Computed values

Sr3Ge2Si2Te (space group I-42m), neutral Te vacancy
functional: r²SCAN+rVV10
net magnetic moment of the vacancy supercell relative to the pristine supercell: 0.00 μB

trigonal Li17N6H (space group P31m, no. 157)
functional: HSE06
net magnetic moment μ: 0.00 μB per atom

hexagonal Ti3Au4C2 (space group P63/mmc, no. 194)
functional: r2SCAN
remark: with spin-orbit coupling
E_hull (compound itself excluded from the hull): 46 meV/atom

orthorhombic SrPb6Cu2S8 (space group C222, no. 21)
functional: r2SCAN
D_calc: 6.77 g cm⁻³
E_hull (compound itself excluded from the hull): 41 meV/atom
E_coh: 3.70 eV atom⁻¹

rhombohedral NiGaS2Cl (space group R3m, no. 160)
functional: r²SCAN+rVV10
enthalpy of formation: -0.87 eV atom⁻¹

monoclinic Cd30SnSe21S11 (space group Cm, no. 8)
functional: r²SCAN+rVV10
D_calc: 5.32 g cm⁻³
E_hull (compound itself excluded from the hull): 24 meV/atom
E_coh: 2.84 eV atom⁻¹

Ni5Mo9O32 (space group P2)
functional: r²SCAN+U+rVV10
calculated direct gap Eg^dir: 2.14 eV
calculated Eg^SOC: 2.11 eV

monoclinic Zr3O3N2 (space group C2/c, no. 15)
functional: r2SCAN
enthalpy of formation: -2.77 eV atom⁻¹

MgSe (space group Cmc21), ion: Mg, by: vacancy, directions: 1
functional: a search for hops corrected in HSE06 (with a learned potential, which alone relaxed some or all structures)
Em(V_Mg) along the lowest-barrier path (HSE06): 0.37 eV

monoclinic In2Si2O7 (space group C2/m, no. 12)
functional: r²SCAN (on a learned potential's structures, which DFT didn't relax again where its forces were small, with any size correction from that potential's own relaxations)
lowest energy barrier for long-range migration of interstitial Cu: 0.63 eV

sanmartinite (ZnWO4), ion: O, by: vacancy, directions: 1
functional: r²SCAN (on a learned potential's structures, which DFT didn't relax again where its forces were small, with any size correction from that potential's own relaxations)
remark: here with no correction for the supercell's size
Em(V_O) along the lowest-barrier path: 0.93 eV

cubic K2HgSe (space group Fm-3m, no. 225)
functional: QSGW
calculated VBM–CBM gap: 3.63 eV